DFT results

K2Nb(O2)F5 in Cmcm by r2SCAN+rVV10 -> total magnetic moment per atom 0.00 Bohr magnetons per atom
strontium subnitride in No. 166 by r²SCAN -> total magnetic moment per atom 0.00 Bohr magnetons per atom
CoNi8Cu6 in No. 164 by r²SCAN (remark: the magnetic order is undecided) -> total magnetic moment per atom 0.50 Bohr magnetons per atom
Y3ReC6 in No. 176 by r²SCAN -> total magnetic moment per atom 0.00 Bohr magnetons per atom
β-barium orthotitanate by r2SCAN+U -> total magnetic moment per atom 0.00 Bohr magnetons per atom
Pd2Cu5Hg2 in No. 65 by r²SCAN -> total magnetic moment per atom 0.00 Bohr magnetons per atom
Y4C7 in P21/c by r²SCAN -> total magnetic moment per atom 0.00 Bohr magnetons per atom
Cu2Si2O5 in No. 4 by r²SCAN -> total magnetic moment per atom 0.00 Bohr magnetons per atom
Li18CaMg2Hf6Zr6N24 in P-3m1 by r²SCAN -> total magnetic moment per atom 0.00 Bohr magnetons per atom
Na8CdSb2O10 in No. 2 by r²SCAN -> total magnetic moment per atom 0.00 Bohr magnetons per atom
Ga3Zr8Si5Te8 in P-4m2 by PBEsol -> total magnetic moment per atom 0.00 Bohr magnetons per atom
Be2GeSiAs4 in No. 82 by r2SCAN+rVV10 -> total magnetic moment per atom 0.00 Bohr magnetons per atom